DFT results

- RbK(OH)2 (I4/m): r²SCAN CBM effective mass 0.44 m₀
- NaLi2AgS2 (Ibam): r²SCAN unsigned quadrupole coupling constant (QCC) of Li 0.083 MHz, maximum lithium nuclear quadrupole resonance (NQR) frequency 0.042 MHz, V_zz(Ag) -21.9 ×10²¹ V/m², Ag-site field-gradient asymmetry parameter 0.22, V_zz(S) 6.75 ×10²¹ V/m², S-site field-gradient asymmetry parameter 0.01
- TaMnNi2 (P4/mmm): r²SCAN V/N 12.5 Å^3/atom
- AgMo6S8 (R-3): r²SCAN ρλ along the worst axis 40.1 ×10⁻¹⁶ Ω m²
- C13H11ClN2O2 (P-1): r2SCAN+rVV10 V_zz(Cl) 2.77 ×10²¹ V/m², Cl-site field-gradient asymmetry parameter 0.41, unsigned quadrupole coupling constant (QCC) of Cl 5.48 MHz, maximum chlorine nuclear quadrupole resonance (NQR) frequency 2.81 MHz
- Tutton salt Tl2Mn(SO4)2·6H2O: r2SCAN+U+rVV10 shifted to the HSE06 gap optical absorption edge at 1 μm⁻¹ (direct transitions only) 5.45 eV, computed optical absorption onset relative to E_g 0.51 eV, optical absorption edge at 10 μm⁻¹ (direct transitions only) 6.78 eV, direct-transition absorption coefficient α(589 nm) 0.00 per μm, ideal solar cell efficiency for a 0.5 μm thick absorber with direct absorption only 0.0 %
- C16H10Br2F4N2 (P-1): r2SCAN+rVV10 hole effective mass at 3 degrees from the crystallographic a direction 0.86 m₀, hole effective mass m_h* at 17° from [001] 9.3 m₀
- CuNb(PO4)2 (P21/m): r²SCAN C46 3.0 GPa
- Ba2CaSeO6 (Fm-3m): r²SCAN electron density-of-states effective mass 0.55 m₀, N_c at 300 K 1e+19 per cm³, energy separation between the two lowest conduction bands 2.31 eV, effective mass of holes 2.6 m₀, valence-band density-of-states effective mass 8.2 m₀, effective density of states in the valence band at 300 K 5.9e+20 per cm³
- Mn6ZnGe6 (P6/mmm): r²SCAN ρλ along the worst axis 23.0 ×10⁻¹⁶ Ω m², transport spin polarization P_t 36 %
- La3Fe4Si4 (I-43m): r²SCAN La 5d orbital occupancy per atom 2.3, centre of gravity of the occupied La 5d states with respect to the Fermi energy -2.73 eV, La 4f orbital occupancy per atom 0.2, centre of gravity of the occupied La 4f states with respect to the Fermi energy -1.65 eV, Fe 3d orbital occupancy per atom 6.8, centre of gravity of the occupied Fe 3d states with respect to the Fermi energy -2.46 eV
- HfVW (Imma): r²SCAN C11 311 GPa, C12 145 GPa, C13 166 GPa, C22 253 GPa, C23 159 GPa, C33 257 GPa